Computed values

Crystal  Symmetry  System  Functional  Remark  ¹⁰¹Ru HFC tensor eigenvalue with the smallest absolute value [MHz]  Intermediate-magnitude principal value of the ¹⁰¹Ru hyperfine tensor [MHz]  Principal ¹⁰¹Ru hyperfine coupling constant (largest in magnitude) [MHz]  Core-polarization part of the isotropic ¹⁰¹Ru hyperfine coupling [MHz]
tetragonal SrTiO3  I4/mcm  Ru on Ti's site, charge 0, spin 1, about C1 symmetry, nucleus: Ru with 6 O at 1.90 to 2.01 Å, part of the defect and with the most spin  HSE06  transition-metal guests' couplings missed their lab check; some of the distortion may be the host's own; the orbital term is left out, and may be large  36.9  90.5  90.5  20.6